## rubidium mercury nickel fluoride Rb3HgNi2F9 (P-3m1, no. 164)
HSE06 hybrid DFT results
sizes of the largest moments within atomic spheres (Ni): 1.75 μB